DFT results

[MACE-MPA-0 (machine-learned potential)] BPS4 in I-4: formation energy = -0.26 eV/atom
[PET-OMAD-S+D3(BJ) (machine-learned potential)] Sc₆Se₃TeS₅, ultrathin sheet: formation energy = -1.73 eV/atom
[DFT (PBEsol)] InCu3O2 in R-3m: formation energy = -0.43 eV/atom
[SevenNet-0 (machine-learned potential)] ordered Cd₀.₅Mg₀.₅Al₁.₅Ga₀.₅O₄ in R3m, no. 160: formation energy = -2.52 eV/atom
[SCAN] Ti7Nb3Si6 in P-62m (remark: doubtful: it includes the strain energy of another functional's geometry): formation energy = -0.74 eV/atom
[DFT (r2SCAN)] HfZrTiSe₆ in P3m1, no. 156 (remark: doubtful: it includes the strain energy of another functional's geometry): formation energy = -1.44 eV/atom
[PET-OMat-S (machine-learned potential)] 1T-HfS2 in P-3m1 (remark: doubtful: it includes the strain energy of another functional's geometry): formation energy = -1.57 eV/atom
[DFT (PBE)] GeSi₂N₄ in Pm, no. 6 (remark: doubtful: it includes the strain energy of another functional's geometry): formation energy = -0.72 eV/atom
[PET-OMat-S (machine-learned potential)] FeCoPtNi in Pmm2: formation energy = -0.08 eV/atom
[PW91] Hf₂Ti₂AuZn in Cm, no. 8: formation energy = -0.28 eV/atom
[DFT-LDA] Sn2Ge4TeSe5 in P1 (remark: doubtful: it includes the strain energy of another functional's geometry): formation energy = -0.27 eV/atom
[DFT (PBEsol)] CoPtNi in P3m1, no. 156: formation energy = 0.01 eV/atom
[PET-OMat-S (machine-learned potential)] NiAs-type PtBi in P63/mmc: formation energy = -0.26 eV/atom
[DFT (PBE)] RuO2 in P42/mnm: formation energy = -1.03 eV/atom; vs measured: formation enthalpy = -72.8 kcal/mol (298 K)
[DFT-LDA] Sn₃SiGe₃C in P3m1, no. 156 (remark: doubtful: it includes the strain energy of another functional's geometry): formation energy = 0.54 eV/atom
[DFT (r2SCAN)] TaSi₅C₆ in P3m1, no. 156: formation energy = -0.22 eV/atom
[DFT (PBE)] MgNi2O4 in I41/a: formation energy = -1.34 eV/atom
[DFT (PBEsol)] cubic SrF₂ (remark: doubtful: it includes the strain energy of another functional's geometry): formation energy = -3.96 eV/atom; vs measured: formation enthalpy = -4.202 eV/atom (298 K)
[DFT (PBE)] NiFe in Cmmm, no. 65: formation energy = -0.04 eV/atom
[SevenNet-0 (machine-learned potential)] chalcopyrite-type ZnSiP₂: formation energy = -0.32 eV/atom; vs measured: formation enthalpy = -123.9 kJ/mol
[DFT (PBEsol)] AgAlW₂O₈ in P2/c, no. 13: formation energy = -2.12 eV/atom
[DFT-LDA] 1T-VS₂ in P3̄m1, no. 164: formation energy = -1.07 eV/atom
[DFT-LDA] Ca₂Mg₄AsBi₃ in P3m1, no. 156 (remark: doubtful: it includes the strain energy of another functional's geometry): formation energy = -0.68 eV/atom
[rSCAN] CaIn₂Si₂ in P4mm, no. 99 (remark: doubtful: it includes the strain energy of another functional's geometry): formation energy = 0.01 eV/atom